Crystal & Case & Method & Remark & Result \\
\hline
TiN(111), with a full layer of O in the places of the next N, and H on one O in three, carrying the product of O-H* + RuCp2 → O-Ru(C5H5)* + CpH & reaction Ru(C5H5)* + H2 → RuH* + CpH, 0.93 nm² cell & RPBE//r2SCAN+rVV10 & not checked against measurements & reaction energy (from the separated reactants to the separated products) 2.44 eV; reaction energy (from the separated reactants to the separated products, with the surface annealed) 2.05 eV \\
SiH₃Cl* → SiH₂Cl* + H* on the Si-terminated CoSi₂(111) surface & - & optB88-vdW//rev-vdW-DF2 & not checked against measurements & reaction energy (each species adsorbed separately) -0.88 eV \\
dissociation of adsorbed Ta(HI)(NH)I₂ to adsorbed Ta(NH)I₂ and HI on N-terminated ε-TaN(101̄1) & - & optB88-vdW//rev-vdW-DF2 & this method puts whole depositions too far uphill & reaction energy (each species adsorbed separately) -1.03 eV \\
reaction AlH(CH₃)₂Cl* + Ti(CH₃)Cl₂* → Al(CH₃)₂Cl* + TiH(CH₃)Cl₂* on the Al-terminated Al₃Ti(110) surface & - & RPBE//rev-vdW-DF2 & this method puts whole depositions too far uphill; an adsorbate has partly split & reaction energy (each species adsorbed separately) -0.26 eV \\
clean Cu(111) & reaction Hf(NEtMe)4 → C12H31HfN4* + H* (by C-H scission; Hf(NEtMe)4 = tetrakis(ethylmethylamido)hafnium) at a full inhibitor layer of acetylacetone (enol) (bound by Hacac → C5H7O2* + ½ H2; 2.7 per nm²), 1.48 nm² cell & optB88-vdW//r2SCAN+rVV10 & not checked against measurements; a product has no bond to the surface, and might desorb; the inhibitors move aside, over an unknown barrier & reaction energy (from the separated reactants to the adsorbed products) -0.06 eV \\
SiHCl₃(ads) → SiHCl₂(ads) + Cl(ads) on the W(110) surface & - & rev-vdW-DF2 & not checked against measurements & reaction energy (each species adsorbed separately) -2.84 eV \\
β-phase Si₃N₄(0001) covered by 6.0 OH and 6.0 NH per nm² & reaction O-[C3H9Si]* + MoCl5 → O-MoCl4* + [C3H9Si]Cl at a full inhibitor layer of (dimethylamino)trimethylsilane (bound by SiMe3(NMe2) + H* → SiC3H9* + C2H7N; 2.0 per nm²), 1.50 nm² cell & HSE06-D3(BJ)//r2SCAN+rVV10 & not checked against measurements; the separated products may be too high; the slab has a lower form & reaction energy (from the separated reactants to the separated products) 0.18 eV \\
SiFCH₃* dissociation to SiCH₃* + F* on Si-terminated RhSi(011), a MnP-type structure indexed with b < a < c & - & r2SCAN+rVV10//rev-vdW-DF2 & not checked against measurements & reaction energy (each species adsorbed separately) 0.02 eV \\